First-principles data

Compound, Space group, System, Functional, Remark, Surface formation energy [J m-2]
RbAuC2, #123, "(1 1 0) surface, 15.8-Å-thick slab", HSE12+SOC, doubtful: it includes the strain energy of another functional's geometry, 0.13
SrAgCu2, #160, "(11-20) surface, 6.4-Å-thick slab", DFT (PBEsol), -, 0.96
MgPb2Sn2S5, #160, "(11-20) surface, 4.0-Å-thick slab", MACE-MPA-0 (machine-learned potential), -, 0.10
Sc6Zn5Sn, #65, "(0 1 0) surface, 7.1-Å-thick slab", HSE06 hybrid DFT, doubtful: it includes the strain energy of another functional's geometry, 1.47
Ti2Ir3Sn2, R3m, "(11-20) surface, 11.0 Å film", optB88-vdW, doubtful: it includes the strain energy of another functional's geometry, 1.33
Ti3Cu4Si2, P-62m, "(10-10) surface, 10.5 Å film", AM05, doubtful: it includes the strain energy of another functional's geometry, 2.62
LaYBi, #129, "(1 0 0) surface, 9.2-Å-thick slab", r2SCAN+SOC, doubtful: it includes the strain energy of another functional's geometry, 0.94
Ga2Al3O8, C2/m, "(100) surface, 13.5 Å film", DFT (PBEsol), -, 1.05
Na6AsBi, #187, "(11-20) surface, 13.1-Å-thick slab", optPBE-vdW, doubtful: it includes the strain energy of another functional's geometry, 0.42
Ru2Co2CuAl5, P4/mmm, "(110) surface, 4.2 Å film", r2SCAN meta-GGA, "doubtful: the cells may be in different spin or electronic states, so their differences needn't come from the stated change", 2.11
Nb3VGa2C2, #156, "(11-20) surface, 4.6-Å-thick slab", r2SCAN+D3(BJ), doubtful: it includes the strain energy of another functional's geometry, 2.78
PuRh3, Pm-3m, "(111) surface, 4.5 Å film", MACE-MPA-0 (machine-learned potential), -, 1.50
MnFe7, #139, "(1 0 0) surface, 7.9-Å-thick slab", HISS, doubtful: it includes the strain energy of another functional's geometry, 1.93
Cd2Zn3Se2Te3, #8, "(0 1 0) surface, 6.4-Å-thick slab", HSE06 hybrid DFT, -, 0.30
MgY2Au, P4/mmm, "(110) surface, 12.9 Å film", HSE06 hybrid DFT, doubtful: it includes the strain energy of another functional's geometry, 1.07
SrZn3, #12, "(1 0 0) surface, 6.1-Å-thick slab", r2SCAN meta-GGA, -, 0.64
SrAu2Zn2, #129, "(1 0 0) surface, 4.5-Å-thick slab", PET-OMat-S (machine-learned potential), -, 0.61
BaAl2S4, #97, "(1 0 0) surface, 7.7-Å-thick slab", r2SCAN meta-GGA, -, 0.26
NaHgF3, R3c, "(11-20) surface, 5.9 Å film", DFT (PBEsol), -, 0.25
Hf4AlP, #97, "(1 0 0) surface, 9.8-Å-thick slab", HSE06 hybrid DFT, doubtful: it includes the strain energy of another functional's geometry, 2.52
Tl2Pb2Se3, C2/m, "(110) surface, 4.1 Å film", r2SCAN+SOC, doubtful: it includes the strain energy of another functional's geometry, 0.23
CoCu8, #139, "(0 0 1) surface, 5.3-Å-thick slab", DFT (PBEsol), -, 1.94
Na2InGaSe4, #82, "(1 0 0) surface, 6.7-Å-thick slab", HSE06 hybrid DFT, -, 0.41
SrMgPtGa2, #44, "(1 0 0) surface, 6.5-Å-thick slab", TM, doubtful: it includes the strain energy of another functional's geometry, 1.11